Calculated properties

α-quartz silicon(IV) oxide, Sn_Si–P_Si, C1 geometry, q = +1
functional: PBEsol at r²SCAN's lattice
mean P–O distance (defect P to 4 O neighbours): 1.544 Å